Calculated properties

RuXeF7 (space group P21/c) | r2SCAN+rVV10 | magnetic moment: 0.0 μB per atom
Ag1 Al1 Br3 Cl1 (space group P1, #1) | r2SCAN+rVV10 | mean Bader basin volume (Ag): 24.1 Å³ | mean Bader basin volume (Al): 5.1 Å³ | mean Bader basin volume (Br): 38.5 Å³ | mean Bader basin volume (Cl): 33.3 Å³
C1 N3 Sn4 Zr8 (space group P-3m1, #164) | r2SCAN meta-GGA | elastic constant (C11): 234 GPa | elastic constant (C12): 86.0 GPa | elastic constant (C13): 105 GPa | elastic constant (C33): 256 GPa | elastic constant (C44): 93.8 GPa | elastic constant (C14): 0.4 GPa
Y3P2S (space group Immm) | r2SCAN meta-GGA | volume: 22 Å³ per atom
Pd2 Pt3 Zn4 (space group P-3m1, #164) | r2SCAN meta-GGA | states at the Fermi level per eV per atom of its element (Pd 4d): 0.18 | states at the Fermi level per eV per atom of its element (Pt 5d): 0.22 | states at the Fermi level per eV per atom of its element (Zn 3d): 0.008
Mn3V(PO4)6 (space group R3) | r2SCAN+U | mean Bader charge (Mn): 2.17 e | mean Bader charge (V): 2.51 e | mean Bader charge (P): 3.90 e | mean Bader charge (O): -1.35 e
Ge2 In1 Sb1 Te5 (space group P3m1, #156) | r2SCAN+rVV10 | mean Bader charge (In): 0.81 e | mean Bader charge (Ge): 0.37 e | mean Bader charge (Sb): 0.55 e | mean Bader charge (Te): -0.42 e
Mo1 Ni1 Pt1 Rh1 (space group I-4m2, #119) | r2SCAN meta-GGA | colour CIELAB (L*): 85 | colour CIELAB (a*): 0.00 | colour CIELAB (b*): -6 | colour CIELAB (C*): 6
Cd1 Tb1 (space group Pm-3m, #221) | r2SCAN meta-GGA | reflectance (450 nm): 47 % | reflectance (550 nm): 48 % | reflectance (633 nm): 50 % | reflectance (650 nm): 51 %
Mn1 Pd1 Rh1 Se4 (space group Cm, #8) | r2SCAN meta-GGA | elastic constant (C44): 34.6 GPa | elastic constant (C55): 28.8 GPa | elastic constant (C66): 24.3 GPa | elastic constant (C15): -12.5 GPa | elastic constant (C25): -0.8 GPa | elastic constant (C35): -6.9 GPa
KV2SbO8 (space group C2/m) | r2SCAN meta-GGA | quadrupole coupling size (V): 3.24 MHz | highest NQR line (V): 0.649 MHz | field gradient Vzz (Sb): -1.82 ×10²¹ V/m² | field gradient's asymmetry (Sb): 0.70 | quadrupole coupling size (Sb): 23.9 MHz | highest NQR line (Sb): 6.64 MHz
Cd1 Cl12 Mn5 (space group C2/m, #12) | r2SCAN+U+rVV10 | magnetisation: 0.14 T
Cs2 Cu1 Sb1 (space group Cmcm, #63) | r2SCAN+rVV10 | formation energy: -0.4 eV per atom
Cs3RbV2Br9 (space group C2/m) | r2SCAN+U+rVV10 | electron density of states mass: 12 m_e | effective density of conduction states at 300 K: 1e+21 per cm³ | distance to the next conduction band of its spin: 1.88 eV | hole mass: 24 m_e | hole density of states mass: 8.6 m_e | effective density of valence states at 300 K: 6.3e+20 per cm³
Au2 Ca1 In4 (space group Cmmm, #65) | r2SCAN meta-GGA | colour CIELAB (L*): 91 | colour CIELAB (a*): 0.00 | colour CIELAB (b*): -1 | colour CIELAB (C*): 1
Gd1 Ge3 H2 K3 O10 (space group Pnma, #62) | HSE06 hybrid DFT | calculated least direct gap: 5.51 eV